First-principles data

r2SCAN+rVV10 predicts that HfCl4 on O-precovered W(110) (half monolayer, threefold hollows, 2×1 periodicity) (not dissociated, surface concentration 0.88E14 cm-2) (remark: partly dissociated, with a bond stretched by over 18%; at best metastable, as a reacted form is lower in r2SCAN+rVV10) has a deformation energy of the surface of 0.58 eV, an adsorbate distortion energy of 2.64 eV, an interaction energy of the deformed adsorbate and surface of -5.39 eV, a nonlocal dispersion contribution to the adsorption energy of -0.78 eV, a ZPE change on adsorption of 0.02 eV and a largest harmonic wavenumber of the adsorbed species of 379 1/cm. ωB97M-V//ωB97X-D3(BJ) gives gaseous PCl2(NCO) (name: dichloro(isocyanato)phosphine) (remark: not checked against measurements) a vertical ionization energy of 10.18 eV, an AIE of 9.53 eV, an adiabatic electron affinity (EA_a) of 1.38 eV and a vertical electron detachment energy of the anion of 3.63 eV. PBE0-D3(BJ)//ωB97X-D3(BJ) gives gaseous PbOCl2 (name: dichlorooxolead) (remark: not checked against measurements; not a one-electron transition, so may not be a spectrum's first strong band) a vertical electron detachment energy of the anion of 4.53 eV. r²SCAN gives Cl substituting for Al at the Σ3 (111)[1-10] symmetric tilt grain boundary in NiAl with the CsCl structure (Al-site substitution at the site of greatest compression, GB area per solute 0.57 nm²) (remark: not checked against measurements) a solute segregation energy, referenced to a substitutional site in bulk NiAl (negative values favour segregation) of -0.44 eV. RPBE gives Bi at the Cu(111)/Ru(0001) coincidence interface (1 solute per 0.72 nm², 13:12 surface unit cell match, twist angle 16.1°, Ru strain -2.7% and -2.7%) (remark: the same calculation in r2SCAN missed its lab check; an idealized interface, with no sites tried inside the Ru; the conductor would break within itself first) a Rice-Wang change in work of separation per solute atom, solute on the Ru fracture surface (negative if embrittling) of -2.49 eV. r²SCAN predicts that an undercoordinated C atom with three Si neighbours near the interface of 4H-SiC/SiO2 on the polar faces of the 4H-SiC (0.8 Å into the 4H-SiC from interface 2, the C face, (000-1), of 4H-SiC against SiO2, total charge 0, reaction: among the atoms of C• + HCl, a step that breaks Cl-H and forms Si-Cl and O-H) (remark: one path at one site in one model; a more direct path may be much lower; only H's modes are counted; not checked against measurements) has a zero-point vibrational energy (ZPVE) correction to the forward barrier height, with H of -0.048 eV, a zero-point energy of the transition state minus that of the reactant state, with deuterium of -0.034 eV, a change in reverse barrier height due to zero-point energy, H case of -0.134 eV, a ZPE correction to the reverse activation energy (D) of -0.095 eV, a zero-point energy correction to the reaction energy, with hydrogen of 0.086 eV and a ΔZPE of reaction for D of 0.061 eV. PBEsol ΔSCF on r2SCAN+rVV10 geometries predicts that a C atom (bonded to O and 2 C, and to Ir of the surface; C-O 1.40 Å, C-C 1.49 to 1.51 Å, C-surface Ir 2.18 Å) of intact adsorbed acetylacetone (enol) on bare Ir(111) surface (surface coverage 0.98 nm⁻²) (remark: its lab check passed, but had no case like this) has a C 1s binding energy (referenced to the Fermi level, calibrated to one measured line) of 285.30 eV. r2SCAN with HSE06 band edges gives a Rh-for-Si substitution (Rh_Si) in 3C-SiC (space group F-43m, #216) (chemical potentials referenced to the elemental phases) (remark: not checked against measurements) a formation energy for EF in the middle of the band gap of 3.69 eV and an energetically most favorable charge state, Fermi level halfway between VBM and CBM of 1 e. rev-vdW-DF2 predicts that CN adsorbed on Si-terminated Mo5Si3(110) (remark: this method missed its lab check) has a formation energy w.r.t. CH4(g) + NH3(g) + H2(g) of 1.91 eV. optB88-vdW//rev-vdW-DF2 gives the reaction Mo((CH3)3CN)2(HN(CH3)2)(N(CH3)2)(NH)* → Mo((CH3)3CN)2(N(CH3)2)(NH)* + HN(CH3)2* on Mo/N-terminated β-Mo2N(001) (remark: this method puts whole depositions too far uphill; the program warned about an electronic state) a reaction energy at infinite separation of the adsorbed species of -1.73 eV. rev-vdW-DF2 predicts that the reaction 4 Zn(C2H5)2(g) + MoI4(g) → Mo(s) + 4 Zn(C2H5)I(g) + 4 C2H4(g) + 2 H2(g) (remark: this method missed its lab check, putting depositions too far uphill) has a ΔE_rxn (electronic) of -0.29 eV, a reaction free energy ΔG(T = 200 °C, pi = 1 bar for each gas) of -4.05 eV, a reaction free energy ΔG(T = 300 °C, pi = 1 bar for each gas) of -4.71 eV and a reaction free energy ΔG(T = 400 °C, pi = 1 bar for each gas) of -5.37 eV. rev-vdW-DF2 gives the band of the Ge-H stretch of GeH bonded to three Si (one mode per cell) at the reacting site before the step Cl* + H* → HCl(g) (at neighbouring atoms of two dimers in one row (Si-Cl and Ge-H)) on Si(001)-2×1 without spectator adsorbates (slab model with a cell area of 2.4 nm²) (remark: not checked against measurements) an infrared intensity per cell for polarization perpendicular to the surface of 18 km/mol.